First-principles data

compound, symmetry, case, method, remark, result
W₂MoTe₄Se₂, "P3m1, #156", -, HSE06 + SOC, -, carrier concentration n = p in the undoped material at room temperature 8.9e+15 cm⁻³; carrier concentration n = p in the undoped material at 600 K 9.1e+17 cm⁻³; carrier concentration n = p in the undoped material at 900 K 5.4e+18 cm⁻³
HgC10N2H8Br2, Cmmm, -, r2SCAN+rVV10, has imaginary modes; without LO-TO splitting, ω_max(Γ) 3202 cm-1
dolomite-type barium titanium borate, -, -, DFT-r2SCAN, -, vibrational free energy at 50 K 94 meV atom⁻¹; vibrational free energy at 100 K 92 meV atom⁻¹; vibrational free energy at 200 K 83 meV atom⁻¹; vibrational free energy at 298 K 68 meV atom⁻¹; vibrational free energy at 600 K -11 meV atom⁻¹; vibrational free energy at 1000 K -165 meV atom⁻¹
Sn₂S₃ (tin sesquisulfide), "P2₁/m, #11", mobile holes (h⁺), HSE06 + SOC, -, absolute Seebeck coefficient S(T = 900 K) at doping level N = 1e+18 cm⁻³ 466 μV/K; absolute Seebeck coefficient S(T = 900 K) at doping level N = 1e+19 cm⁻³ 432 μV/K; absolute Seebeck coefficient S(T = 900 K) at doping level N = 1e+20 cm⁻³ 249 μV/K; absolute Seebeck coefficient S(T = 900 K) at doping level N = 1e+21 cm⁻³ 118 μV/K
R-niobium pentoxide, -, electron carriers, HSE06 + SOC, -, largest ratio of power factor to scattering time at 600 K with a thermopower of at least 100 μV/K in magnitude 13 ×10¹⁰ W/(m K² s)
AuAsTeO₆, "P3̄1c, #163", -, r2SCAN + SOC, "The undoped crystal's own electrons and holes change the coefficient by 10 μV/K or more up to 10²¹ per cm³ at 300 K, up to 10²¹ at 600 K and up to 10²¹ at 900 K, and the second set's often at heavier doping and lower temperature too. Those values, of which some even have their sign reversed, hang on the overlap, and on giving electrons and holes the same relaxation time. r2SCAN can close a real gap", Seebeck coefficient α at room temperature without doping 19 μV/K; Seebeck coefficient α at 600 K without doping 8 μV/K; Seebeck coefficient α at 900 K without doping -5 μV/K
beta-Al2TiO5, Cmcm, -, DFT-r2SCAN, -, 1D u_rms(Al) at 298 K 0.061 Å; 1D u_rms(Ti) at 298 K 0.056 Å; 1D u_rms(O) at 298 K 0.070 Å
Zn4TeSe2S, I-42m, -, DFT-r2SCAN, -, relative change in cell parameter a (%) for a relative volume change of 1% 0.34; Δc/c0 in percent at a ΔV/V0 of 1% 0.32
Y₂Se₂S, "Cmcm, #63", -, DFT-r2SCAN, -, formation energy from the elements -2.3 eV/atom
Cu₂MgSiTeSe₃, "Cm, #8", -, DFT-r2SCAN, -, constant-volume specific heat capacity at 298 K 0.341 J/(g K)
Zr₅Ge₄, "P4₁2₁2, #92", -, DFT-r2SCAN, -, 1D u_rms(Zr) at 0 K 0.035 Å; 1D u_rms(Ge) at 0 K 0.039 Å
FeSnSbO₆, "P4₂nm, #102", 600 K, r2SCAN+U, -, lattice contribution to the thermal conductivity along a within one grain of size 100 nm 7.2 W m-1 K-1; lattice thermal conductivity along the b axis within a single 100 nm grain 7.2 W m-1 K-1; intragrain lattice thermal conductivity along c for a grain size of 100 nm 7.6 W m-1 K-1